Calculated properties

Compound; Symmetry; System; Method; Remark; Result; lab value
sodium chloride; P4_2/mnm, #136; -; DFT-r2SCAN; doubtful: two programs disagree under PBEsol; "lattice constant a 7.297 Å; lattice constant c 4.579 Å"; -
Ru1 Zn2 Zr1; P4/mmm, #123; cell parameters taken from ZrRuAu2; LDA+SOC; doubtful; mean Fermi velocity 4.077 10⁵ m/s; -
C1 Co2 Ru1 Sc1; P4/mmm, #123; -; PET-OMat-S (machine-learned potential); -; energy of formation -0.31 eV per atom; -
YNaSSe; Cmm2; on the lattice of YAgSSe; MACE-MPA-0 (machine-learned potential); -; lowest optical phonon at the zone centre (negative if imaginary) -75.30 cm⁻¹; -
ordered Hg0.5Zn0.5PbBi2; I-4, #82; -; DFT (LDA); without LO-TO splitting; top optical phonon 167 cm⁻¹; -
Pt3 Si1 Y2; R-3m, #166; cell parameters taken from Y2Rh3Si; DFT-r2SCAN; -; "density of states within about 0.2 eV of the Fermi level 0.399 states/eV per atom; Drude plasma energy (mean over directions) 4.931 eV; Drude plasma energy (in the basal plane) 3.879 eV; Drude plasma energy (along c) 6.546 eV; resistivity times mean free path, ρλ (mean over directions) 13.64 10⁻¹⁶ Ω m²; resistivity times mean free path, ρλ (in the basal plane) 19.49 10⁻¹⁶ Ω m²"; -
ordered Mg0.5Hg0.5S; R-3m, #166; -; DFT-PBEsol; without LO-TO splitting; top optical phonon 381 cm⁻¹; -
CaZn3SeTe3; R3m; +1.6% biaxial strain in the (0001) plane, other dimensions held; DFT-PBEsol; -; lowest optical phonon at the zone centre (negative if imaginary) 21.77 cm⁻¹; -
MoC; Cmcm; at 4 GPa; DFT-PBEsol; -; volume 10.6 Å³ per atom; -
Pt2CoAl; P4/mmm; -; DFT-HSE06; -; "transverse speed of sound in a polycrystal 2.342 km/s; elastic Debye temperature 324.5 K"; -
W2CrFe; Fm-3m; -; DFT-HSE06; without LO-TO splitting; top optical phonon 285 cm⁻¹; -
Ga1 Ni2 Sc3; P4/mmm, #123; -; DFT-HSE06; -; bulk modulus 102 GPa; -
Bi1 S1 Sb1 Te2; Cm, #8; +2% axial strain along [010] at fixed cross-section; r²SCAN+D3(BJ); -; computed smallest direct gap 0.584 eV; -
Al2 Mo1 Pt1; P4/mmm, #123; biaxially strained by -1% in the (001) plane; DFT-r2SCAN; -; "density of states within about 0.2 eV of the Fermi level 0.715 states/eV per atom; mean Fermi velocity 3.006 10⁵ m/s; energy relative to the unstrained cell 0.963 meV/atom; mean in-plane stress, positive in tension -0.934 GPa"; -
Bi1 Ga2 Sr1; P4/mmm, #123; -; DFT-HSE06; without LO-TO splitting; top optical phonon 147 cm⁻¹; -
Cs5HBr4; C2/m; -; SevenNet-l3i5 (machine-learned potential); -; elastic Debye temperature 124.5 K; -
Be1 Hg1 S3 Zn1; Imm2, #44; biaxially strained by -1.5% in the (100) plane; DFT-PBEsol; doubtful; "mean electronic relative permittivity 7.041; long-wavelength refractive index (mean over directions) 2.654"; -
ordered GaTe0.25Se0.25S0.5; Cm, #8; biaxially strained by -1% in the (100) plane; HSE06+D3(BJ); -; volume 23.5 Å³ per atom; -
Ge1 S5 Sb2 Sn1; R3m, #160; -; rVV10; doubtful: the gap is so narrow that the bands may be crossed or inverted; computed smallest direct gap 0.148 eV; -
Cu3 Pd1; I4/mmm, #139; -; DFT (LDA); -; energy of formation -0.08 eV per atom; -
Ba1 Hf1 Na2 S1 Se3; Cm, #8; -; AM05; -; hole mass (harmonic mean over directions) 0.944 m_e; -
ordered Ga0.75Al0.25N; P-43m, #215; biaxially strained by +2.4% in the (001) plane; DFT-r2SCAN; -; computed band gap 2.50 eV; Ga0.75Al0.25N (alloy): optical gap 4.2 eV (film, nanostructure, 10 K, approximate absorption edge, waveguide layer in GaN quantum dot heterostructure, photoluminescence excitation)
K2 La1 O4 Y1; P2/m, #10; applied [010]–[001] shear of +3.38%; DFT-HSE06; -; computed band gap 5.08 eV; -
F6 Li1 Tl1 Zr1; P312, #149; cell parameters taken from LiTlTiF6; DFT-r2SCAN; without LO-TO splitting; top optical phonon 590 cm⁻¹; -
C4 Si3 Ti1; P3m1, #156; -; DFT-PBEsol; -; bulk modulus 205 GPa; -
Pt2InGa; P4/mmm; -; r²SCAN+SOC; -; energy of formation -0.46 eV per atom; -
Ti2SSe2Te; P3m1; -; r²SCAN+rVV10; without LO-TO splitting; top optical phonon 356 cm⁻¹; -
Na1 S1 Sc1 Se1; P3m1, #156; -; PET-OMat-S (machine-learned potential); doubtful: the cell is unstable against strain in DFT; "elastic constant C11 82.12 GPa; elastic constant C12 26.03 GPa; elastic constant C13 26.39 GPa; elastic constant C33 87.86 GPa; elastic constant C44 -7.52 GPa"; -
C40 CrSi2; P6222; -3% biaxial strain in the (0001) plane; PBEsol+DMFT; -; "largest lasting moment of a d shell in the paramagnet 0.000 μB; largest instantaneous moment of a d shell 1.779 μB"; -
Hf1 S4 Sr2; Pbam, #55; +0.5% uniaxial strain parallel to [010]; DFT-HSE06; -; computed band gap 2.44 eV; -
zinc silicon nitride; R-3m, #166; +1.5% uniaxial strain parallel to [0001]; DFT-HSE06; -; computed smallest direct gap 4.295 eV; -
As1 Ga2 In1 N2; Imm2, #44; -; MACE-MPA-0 (machine-learned potential); doubtful: it relaxed to a cell whose proportions differ from the given one's by over 8%; lowest optical phonon at the zone centre (negative if imaginary) 62.06 cm⁻¹; -